Computed values

Within DFT-PBEsol, InLaYAl [F-43m, no. 216] is found to have a formation energy from the elements of -0.45 eV/atom.